BiCu3Se4 in I-42m
functional: r²SCAN
magnetic moment: 0.00 μB/atom

sodium zinc oxide Na2Zn3O4 in C2/c, monoclinic, (110) surface plane
functional: r²SCAN
ionization potential: 3.94 eV

Sr12PbBi5PtSc5O36 in P1, triclinic
functional: r2SCANh
formation energy: -2.52 eV/atom

NaHf8Cu4Si8As4Te2Se2Cl in I4/mmm, tetragonal
functional: r2SCAN+rVV10
density: 8.16 g/cm³
energy above competing phases: 25 meV/atom
cohesive energy: 5.29 eV/atom
states at Fermi level: 0.17 per eV per atom

scandium hafnium zirconium nitride ScHf6Zr3N12 in P2/m, monoclinic
functional: LDA
volume: 12.2 Å³/atom

calcium gold antimonide CaAuSb in F-43m, cubic, (110) surface plane
functional: r²SCAN
surface energy: 0.73 J/m2

PaS2 in P-3m1
functional: r2SCAN+rVV10
remark: the magnetic order is undecided
largest atomic moment: 0.90 μB
magnetisation: 0.14 T
lead of parallel spins over the best other order: 0.0 meV per magnetic atom

copper nickel telluride CuNiTe2 in P3m1, trigonal
functional: r²SCAN
theoretical band gap: 0.00 eV